First-principles data

Ru(TeO3)2 (space group P21/c) by r2SCAN => minimum Te–O interatomic distance 1.89 Å, minimum Ru–O interatomic distance 1.96 Å
RhNiLaSi2 (space group P4/nmm, no. 129) by r2SCAN => wavelength at the reflectance minimum 630 nm, minimum reflectance of the dip 44 %
WCo2Sr3O9 (space group C2/m, no. 12) by r2SCAN+U => effective hole mass mh along the reciprocal axis a* 0.51 m_e, mh* (∥ c) 3.5 m_e, hole eff. mass (b direction) 5.9 m_e
Ag3SbCl8 (space group C222, no. 21) by r2SCAN+rVV10 => average Bader volume of Ag 21.0 Å³, average Bader volume of Sb 12.5 Å³, average Bader volume of Cl 29.5 Å³